Formula & Symmetry & Case & Functional & Remark & Smallest-magnitude principal value of the ¹¹B hyperfine tensor [MHz] & Intermediate-magnitude principal value of the ¹¹B hyperfine tensor [MHz] & Largest-magnitude principal value of A(¹¹B) [MHz] & Core-polarization contribution to the ¹¹B isotropic hyperfine coupling constant [MHz] \\
\hline
boron nitride & F-43m & B interstitial, charge 0, spin 1/2, about C2v symmetry, nucleus: B with 1 N at 1.28 Å and 2 B at 1.55 Å, part of the defect, 1.28 Å from the atom with the most spin & DFT-HSE06 & in a test radical the isotropic part was over 25% off the all-electron value & -12.8 & -60.6 & -68.4 & -19.4 \\
m-hafnium dioxide & - & B in an interstitial position, charge +2, spin 1/2, about C1 symmetry, nucleus: B with 3 O at 1.44 to 1.48 Å and 3 Hf at 2.60 to 2.71 Å, part of the defect and with the most spin & DFT-HSE06 & this charge is never the stable one; in a test radical the isotropic part was over 25% off the all-electron value & 259 & 261 & 349 & -32.0 \\